{"formula": "NpTlLiSe3", "sg": "Cmcm, no. 63", "xc": "r2SCAN+rVV10", "hole mass (along a) [m_e]": 1.6, "hole mass (along b) [m_e]": 2.7, "hole mass (along c) [m_e]": 3.1}
{"formula": "Pu2LaK3Se6", "sg": "C2/m, no. 12", "xc": "r2SCAN+rVV10", "hole mass (along a) [m_e]": 48}
{"formula": "Rb2MgC2O6", "sg": "R-3m, no. 166", "xc": "r2SCAN", "hole mass (in the ab plane) [m_e]": 1.5}
{"formula": "ScTaO4", "sg": "C2/c", "xc": "r2SCAN", "hole mass (at 18° from the normal to the bc plane) [m_e]": 1.4, "hole mass (at 18° from c) [m_e]": 3.4, "hole mass (along b) [m_e]": 8.5}
{"formula": "EuCs3Sb2O6", "sg": "P-3m1, no. 164", "xc": "r2SCAN", "hole mass (in the ab plane) [m_e]": 4.1, "hole mass (along c) [m_e]": 2.8}
{"formula": "CdMgBr4", "sg": "R-3m, no. 166", "xc": "r2SCAN+rVV10", "hole mass (in the ab plane) [m_e]": 2.3, "hole mass (along c) [m_e]": 27}
{"formula": "BiLi4K2Sb", "sg": "Pmm2, no. 25", "xc": "r2SCAN+rVV10", "hole mass (along a) [m_e]": 0.16, "hole mass (along b) [m_e]": 0.80, "hole mass (along c) [m_e]": 6.5}
{"formula": "CoNa3F7", "sg": "Cm, no. 8", "xc": "r2SCAN+U", "hole mass (at 20° from the normal to the bc plane) [m_e]": 2.3}
{"formula": "Al4SnS7", "sg": "Pc", "xc": "r2SCAN", "hole mass (at 16° from a) [m_e]": 1.6, "hole mass (along b) [m_e]": 2.2, "hole mass (at 16° from the normal to the ab plane) [m_e]": 7.8}
{"formula": "MnAc6Si2S14", "sg": "P3, no. 143", "xc": "r2SCAN+rVV10", "hole mass (in the ab plane) [m_e]": 5.7, "hole mass (along c) [m_e]": 6.2}
{"formula": "UH2Te", "sg": "Pmmn, no. 59", "xc": "r2SCAN", "hole mass (along b) [m_e]": 0.26, "hole mass (along c) [m_e]": 0.44, "hole mass (along a) [m_e]": 1.7}
{"formula": "Li2HfBr6", "sg": "P-31m", "xc": "r2SCAN+rVV10", "hole mass (in the ab plane) [m_e]": 3.9, "hole mass (along c) [m_e]": 0.57}
{"formula": "PbLiCsCl6", "sg": "P312, no. 149", "xc": "r2SCAN+rVV10", "hole mass (in the ab plane) [m_e]": 6.0}
{"formula": "PuK3Br7", "sg": "Cm, no. 8", "xc": "r2SCAN+rVV10", "hole mass (along [101]) [m_e]": 1.3}
{"formula": "Y2Se3", "sg": "C2/m, no. 12", "xc": "r2SCAN+rVV10", "hole mass (normal to the ab plane) [m_e]": 0.42, "hole mass (along a) [m_e]": 1.1, "hole mass (along b) [m_e]": 1.2}
{"formula": "Tl3NdDy2Te6", "sg": "C2/m", "xc": "r2SCAN+rVV10", "hole mass (normal to the ab plane) [m_e]": 0.17, "hole mass (along b) [m_e]": 0.26, "hole mass (along a) [m_e]": 0.26}